First-principles data

Within PBEsol, Ag1 B2 Cu1 S4 in I-4 is found to have a volume of 14.8 Å³/atom.

Ge1 Nb1 Si7 W3 in P4mm was studied in PBEsol, where its lowest optical phonon at the zone centre (negative if imaginary) equals 90.04 cm⁻¹, its resistivity from phonons at 300 K (in the basal plane) equals 16.64 μΩ cm, its resistivity from phonons at 300 K (along c) equals 33.10 μΩ cm, its electron-phonon coupling constant λ equals 0.182 and its electrons' mean free path at 300 K equals 16.66 nm.

Ag1 Al1 Ca1 La1 in P4mm was studied in PET-OMat-S (machine-learned potential), where its shear modulus (Hill average) equals 19.32 GPa, its Young's modulus (Hill average) equals 50.14 GPa, its elastic constant C11 equals 54.86 GPa, its elastic constant C12 equals 35.51 GPa, its elastic constant C13 equals 34.15 GPa and its elastic constant C33 equals 54.64 GPa.

Au1 Cu1 Y2 in Amm2 was studied in HSE06 (remark: doubtful: it includes the strain energy of another functional's geometry), where its energy of formation equals -0.58 eV/atom.

Within HSE06, C1 Nb2 Si2 Sr1 in P4/mmm is found to have a computed band gap of 0.00 eV.

Within PET-MAD-S 1.6+D3(BJ) (machine-learned potential), ordered Sn<sub>0.5</sub>Ge<sub>0.5</sub> in Imm2 (+2.25% [010]/[100] shear strain) is found to have a lowest optical phonon at the zone centre (negative if imaginary) of 45.83 cm⁻¹.

Within optB88-vdW, Co2Fe3 in C2/m (+2.4% biaxial strain in the (001) plane, other dimensions held) is found to have a density of states within about 0.2 eV of the Fermi level of 0.830 states/eV per atom, a spin polarisation near the Fermi level of -62.29 % and a largest spin moment on one atom of 2.598 μB.

Within r2SCAN, Ag1 Hg2 Lu1 S2 Se2 in Cm is found to have an energy of formation of -0.75 eV/atom.

Within HSEsol, Co1 Mn1 in Pmma (+0.5% (001) biaxial strain) is found to have a computed band gap of 0.00 eV.

As measured, unstrained GeO2 (hexagonal, quartz type, P3121) has a band gap of 6.6 eV. Within SG4, alpha-quartz GeO<sub>2</sub> in P3<sub>1</sub>21 (-1.5% (0001) biaxial strain) is found to have a computed band gap of 3.46 eV.

Nb1 Ni3 Pt6 Sc2 in C2/m was studied in r2SCAN, where its mean distance from Sc to its 12 nearest neighbours equals 2.754 Å and its mean distance from Nb to its 12 nearest neighbours equals 2.729 Å.

Al1 N6 Sc2 Y3 in Cmmm was studied in HSE06, where its volume equals 12.6 Å³/atom.